First-principles data

With r²SCAN+rVV10, we obtain for W(CO)6 adsorbed on Si(111), with one Cl on each top Si atom (coverage 0.87 per nm², intact) a smallest interatomic distance between non-bonded adsorbate O and surface Cl atoms of 3.31 Å.
Calculations on the band of the antisymmetric Si-O stretch of O bonded to two Si (2 modes per cell) at the reacting site after the step O-H* + SiPh(OMe)3 → O-SiPh(OMe)2* + MeOH on hydroxylated α-cristobalite SiO2(101) (single silanols, 4.9 OH/nm²) (in-plane cell area of 1.6 nm²) with r²SCAN+rVV10 (remark: such values missed their lab check in r2SCAN+rVV10; the product may have lower forms) yield a harmonic wavenumber of the lowest mode in the band of 1147 1/cm, an upper end of the band's harmonic frequency range of 1162 1/cm, a harmonic wavenumber for polarization perpendicular to the surface of 1161 1/cm and a ν̃_harm for in-plane polarised light of 1150 1/cm.
Calculations on [Fe(C9H6NO)(H2O)4]²⁺ dissolved in water (octahedral, sextet, ligand bound by 1 phenolic O and 1 ring N; ligand, in any protonation state: 8-hydroxyquinolinate) with B3LYP-D4/C-PCM with 12 explicit outer waters (remark: a ligand is largely a radical, so the oxidation state is only formal) yield a mean interatomic distance from Fe to the ligand's phenolic O of 1.940 Å, a mean coordination bond length ⟨Fe–N(ring)⟩ of 2.139 Å, a ⟨r(Fe–OH2)⟩ of 2.090 Å, a number of solute–outer water hydrogen bonds with the solute as donor of 8 and a number of solute–outer water hydrogen bonds with the solute as acceptor of 3.
With DD-PBE0 on HSE06 geometries, we obtain for the (Al_In + N_O) complex in bixbyite In2O3 (Ia-3, #206) (charge 0, spin 1/2, on the In site with 6 O at a mean 2.18 Å, about C1 symmetry, nucleus: Al with 5 O at 1.96 to 2.02 Å and 1 N at 2.01 Å, part of the defect, 2.01 Å from the atom with the most spin) a ²⁷Al quadrupolar coupling constant of -5.95 MHz and a spin-up minus spin-down electron count in the atom's Voronoi cell of -0.006 electrons.
With DFT-PBEsol, we obtain for Mg solute at the Σ9(114)[1-10] STGB in bcc W (one segregated atom for every 0.85 nm² of boundary) (remark: only its sign in r2SCAN was checked against measurements) a Δ(2γ_int) per solute atom in the Rice-Wang model, solute at its most stable site on either fracture surface (negative = embrittling) of -1.41 eV.
Calculations on the loss of one H atom from adsorbed HCOOH to the Mo(110) surface, leaving HCOO* and H*, at a CO precoverage of 7.1 per nm² (in-plane cell area 1.12 nm²) with harmonic transition-state theory on RPBE//rev-vdW-DF2 (remark: the layer rearranges into a higher form than its reference, and a lower one may exist; any barrier to entering the layer is left out) yield a log10 of the reactive sticking coefficient at 300 °C, neglecting site blocking by the layer of -5.8.
Calculations on a surface Zr atom (bonded to 6 O; 1.3 Å below the adsorbate-free surface's top heavy atom) beside the adsorbed product of the step O-H* + (O)2Zr(NMe2)2* → (O)3Zr(NMe2)* + HNMe2 (earlier: Zr(NMe2)4 binds at O-H and loses NMe2 as HNMe2, then the grafted group loses NMe2 as HNMe2 to another O-H) on monoclinic ZrO2(-111) hydroxylated to 4.5 bridged OH groups/nm² (coverage = 0.75/nm2) with r²SCAN ΔSCF on r²SCAN+rVV10 geometries (remark: its lab check passed, but had no case like this; the product may have lower forms; less sure for a transition metal in a compound) yield an initial-state contribution to the substrate-referenced zirconium 3d5/2 binding-energy shift of 0.24 eV.
Calculations on the (Mg_Al + Sr_La) complex in rhombohedral AlLaO3 (global-minimum configuration found for each charge state) with DD-r²SCAN (remark: rough, as the host's stress is far from linear; the pair may not be bound; not checked against measurements) yield a trace of the relaxation volume tensor for q = -2, E_F at the VBM of 7.8 Å³, a relaxation volume (charge state -2, electron reservoir at the CBM) of 10.5 Å³, a slope of defect formation energy vs. (001) biaxial tensile strain, charge state -2, Fermi level at VBM of -146 meV/%, a strain derivative of the defect formation energy for uniaxial stress along [100] (tensile strain positive), charge state -2, E_F at the VBM, minimum over defect orientations of -48 meV/% and a maximum strain derivative of the defect formation energy over orientations, uniaxial tension along [100], charge state -2, Fermi level at the VBM of -27 meV/%.
Calculations on the reaction Sc(MeCp)2* + H* → Sc(MeCp)* + MeCpH* on Sc/Si-terminated ScSi(010) (axes c < a < b) (MeCpH: 1-methylcyclopentadiene) with harmonic transition-state theory on r²SCAN+rVV10//rev-vdW-DF2 (remark: the same calculation in rev-vdW-DF2 missed its lab check on barriers; the saddle is only one stage's, and another may be higher; DFT didn't follow the whole path) yield a log10 k_fwd (s⁻¹ per site, unit coverages) at 200 °C of -12.7, a log10 k_fwd (s⁻¹ per site, unit coverages) at 300 °C of -8.1, a log10 k_fwd (s⁻¹ per site, unit coverages) at 400 °C of -4.9 and a log10 of the reverse reaction rate per site in s⁻¹ at unit coverages and 300 °C of 8.9.
With HSE06 on r²SCAN geometries, we obtain for an In atom (bonded to 5 O; to 6 O without the defect; 2.57 Å from the defect) at an O vacancy holding two H (charge +2; as one H on metal and a hydroxyl; the missing O was bonded to 2 In and 2 Ga; nearest metals Ga at 1.8 Å, Ga at 1.9 Å, In at 2.7 Å, In at 3.2 Å and Ga at 3.5 Å) in amorphous indium-gallium oxide (2:1 In:Ga) (remark: such values missed their lab check, which had only other elements; a learned potential made the glass; includes a lasting rearrangement of the glass) an indium-115 quadrupolar coupling C_Q of 331 MHz.
Calculations on SiH2Cl2 on clean RuO2(110) (coverage 0.85 per nm², reacted: split into SiHCl (on O and Ru), H (on O) and Cl (on Ru), 1 Si-H and 1 Si-Cl bonds opened) with vdW-DF2 (remark: the same calculation in r2SCAN+rVV10 missed its lab check; other products may be lower) yield a reactive adsorption energy relative to the gas-phase molecule (negative = exothermic) of -3.16 eV.
With transition-state theory on r²SCAN+rVV10, we obtain for the reaction AsH3(g) → AsH2* + H* (dissociative adsorption; AsH2 goes to the Al rest atom and H to the Al adatom) at an adatom and the nearest rest atom (bare Al and bare Al) on Al-adatom (2 × 2) structure of the clean AlN(0001) surface (in-plane supercell area of 1.00 nm²) (remark: this method missed its lab check on barriers; one fragment hasn't reached its own site) a base-10 logarithm of the forward reaction rate (s⁻¹ per vacant site) for the gaseous reactant at 1 Torr and 1350 °C of 4.4, a base-10 logarithm of the forward reaction rate (s⁻¹ per vacant site) for the gaseous reactant at 1 Torr and 1600 °C of 4.2, a log_10 k(1100 °C) for barrier crossing by the adsorbed reactant (k in s⁻¹) of 11.5, a log_10 k(1350 °C) for barrier crossing by the adsorbed reactant (k in s⁻¹) of 11.8 and a log_10 k(1600 °C) for barrier crossing by the adsorbed reactant (k in s⁻¹) of 12.0.
Calculations on an O vacancy with added H and F (charge +2; 0.1 Å into the amorphous Al2O3 from the interface; nearest its centre are F at 0.6 Å, H at 1.4 Å and Al at 2.0 Å) in a stack of amorphous Al2O3 on amorphous InGaZnO4 with PBEsol on HSE06 geometries (remark: atoms' shifts narrowly missed their lab check; one small model of the interface; includes a wider rearrangement of the stack) yield a defect-induced initial-state Al 2p core-level shift for one atom 2.0 Å from the defect center of 0.62 eV, a defect-induced initial-state O 1s core-level shift for one atom 2.1 Å from the defect center of 1.57 eV, a defect-induced initial-state In 3d core-level shift for one atom 2.4 Å from the defect center of 0.70 eV, a defect-induced initial-state O 1s core-level shift for one atom 2.4 Å from the defect center of 0.53 eV, a defect-induced initial-state In 3d core-level shift for one atom 2.5 Å from the defect center of 0.19 eV and a defect-induced initial-state O 1s core-level shift for one atom 2.6 Å from the defect center of 0.13 eV.
With transition-state theory on PBEsol with r²SCAN+rVV10's prefactor, we obtain for a single Ir adatom on Au(111) under 3% of biaxial compression (remark: not checked against measurements; functionals disagree on its spin; only a scale, as the barrier is under 3 kT) a per-path rate constant for hopping in the lowest-barrier direction at 250 °C of 1.9e+11 s⁻¹ and a per-path rate constant for hopping in the lowest-barrier direction at 400 °C of 3.5e+11 s⁻¹.
With harmonic transition-state theory on RPBE//rev-vdW-DF2, we obtain for adsorbed AlCl3I → adsorbed AlCl3 + adsorbed I on θ-CuAl2(101) with Al/Cu termination a log10 of the forward rate constant in s⁻¹ at 200 °C of 12.2, a log10 of the forward rate constant in s⁻¹ at 300 °C of 12.2, a log10 of the forward rate constant in s⁻¹ at 400 °C of 12.3 and a log10 of the reverse reaction rate per site in s⁻¹ at unit coverages and 300 °C of 4.3.
Calculations on an O atom (bonded to 1 In and 2 Ga; 3.75 Å from the defect) at an O vacancy holding one H (charge -1; as H on metal; the missing O was bonded to 1 In, 1 Ga and 1 Zn; nearest metals Ga at 1.5 Å, In at 1.8 Å, Zn at 2.3 Å, In at 3.4 Å and Ga at 3.6 Å) in a-In–Ga–Zn–O with cation ratio In:Ga:Zn = 1:4:1 with LAK on r²SCAN geometries (remark: such values missed their lab check; a learned potential made the glass; metals trap two of the electrons, and in HSE06 such forms are almost never as stable as charge +1) yield an oxygen-17 quadrupolar coupling C_Q of 5.46 MHz.
With DFT-PBEsol, we obtain for the band of the C-C stretch of CH3 bonded to C (mixed with the rock of CH3 bonded to C; skeletal bend at C bonded to three C and N; the highest in wavenumber of 3 such; 2 modes per cell) at the reacting site before the step O-H* + O-SiH2(NHtBu)* → (O)2SiH2* + tBuNH2 (earlier: SiH2(NHtBu)2 binds at O-H and loses NHtBu as tBuNH2) on amorphous InGaZnO4 slab bearing 6.9 OH per square nanometer of surface (in-plane cell area of 1.2 nm²) (remark: not checked against measurements; one small patch, and a learned potential made the glass; rough, from few k-points) an in-plane infrared intensity I_x + I_y per cell of 95 km/mol.
Calculations on the (S_C + N_i) complex in 4H-SiC (at the h site of C, total magnetic moment 1 μ_B for q = 0 and 0 μ_B for q = -1, metastable configuration for q = -1) with DFT-r2SCAN (remark: one charge is never the lowest (negative U); one charge would lose its carrier to a band; such barriers missed their lab check, and real ones can be far lower) yield a classical electron trapping barrier from configuration-coordinate potential energy curves, defect charge 0 before capture of 0.11 eV and a Marcus barrier for electron capture in charge state 0 of 0.11 eV.
With r²SCAN on HSE06 geometries, we obtain for C on O's site next to W on Hf's site in monoclinic HfO2 (P21/c) (charge -2, spin 1, on the O site with 4 Hf at a mean 2.20 Å, about C1 symmetry, nucleus: C with 1 W at 2.04 Å and 3 Hf at 2.10 to 2.17 Å, part of the defect, 2.04 Å from the atom with the most spin) (remark: in a test radical the isotropic part was over 25% off the all-electron value) a ¹³C isotropic hyperfine parameter a_iso of -7.24 MHz and a dipolar part of the ¹³C hyperfine interaction, (A∥ − A_iso)/2 of -1.77 MHz.
With collision-limit rate theory on CCSD(T)//ωB97X-D3(BJ), we obtain for the gas-phase formation of HfHF3 and GeH3F from HfF4 and GeH4 via ligand exchange (remark: not checked against measurements; no saddle was found, and the real rate may be far lower) a log10 k_∞ at 100 °C (upper limit, k_∞ in cm³ molecule⁻¹ s⁻¹) of -31.4, a log10 k_∞ at 200 °C (upper limit, k_∞ in cm³ molecule⁻¹ s⁻¹) of -26.5, a log10 k_∞ at 300 °C (upper limit, k_∞ in cm³ molecule⁻¹ s⁻¹) of -23.2 and a log10 k_∞ at 400 °C (upper limit, k_∞ in cm³ molecule⁻¹ s⁻¹) of -21.0.
With PBEsol on r²SCAN geometries, we obtain for the recoil ejection of SiCl from the surface of β-Si3N4 (0001) face with 6.0 Cl/nm² plus 6.0 NH/nm² (entire SiCl fragment knocked perpendicularly away from the surface, initially held by 3 Si–N bonds with its Si atom 1.80 Å lower than the highest atom, lateral cell area 1.50 nm², 0 K) (remark: not checked against measurements) an E_removal (neutral SiCl to infinite separation, unrelaxed) of 12.81 eV.
Calculations on the (Ga_As + Si_As) complex in cubic GaAs (charge +1, spin 1, about Cs symmetry, nucleus: As with 4 Ga at 2.42 to 2.47 Å, 4.03 Å from the atom with the most spin, mean of 2 alike) with r²SCAN on HSE06 geometries (remark: the ground state is unsure; the isotropic part lacks core polarization; in a test radical the isotropic part was over 25% off the all-electron value) yield a ⁷⁵As isotropic hyperfine coupling constant a_iso of 13.0 MHz and a ⁷⁵As anisotropic hyperfine constant b (A∥ = a + 2b) of 11.0 MHz.
Calculations on an O atom (bonded to 1 Ga and 2 Zn; 3.89 Å from the defect) at an O vacancy holding two H (charge +2; as one H on metal and a hydroxyl; the missing O was bonded to 2 Ga and 1 Zn; nearest metals Ga at 1.9 Å, Ga at 1.9 Å, Ga at 3.5 Å, Zn at 3.8 Å and Ga at 3.8 Å) in amorphous Ga-Zn oxide (Ga:Zn = 1:1) with HSE06 on r²SCAN geometries (remark: such values missed their lab check; a learned potential made the glass; includes a lasting rearrangement of the glass) yield an oxygen-17 quadrupolar coupling C_Q of 5.86 MHz.
With rev-vdW-DF2//r²SCAN+rVV10, we obtain for the reaction ZrBr2* + 2 F* → Zr vacancy + ZrF2Br2(g) at a top Zr atom (originally bonded to 6 F; already out on the surface, 6.4 Å from its lattice site) on fluorinated m-ZrO2(-111), F areal density 18.0 × 10¹⁴ cm⁻² (reconstructed surface, 1.33 nm² cell) (remark: not checked against measurements; the surface has many rebuilt forms, and lower ones may exist; the surface is metastable, as it has a lower form) a desorption energy (E_des) of the etch product of 2.14 eV.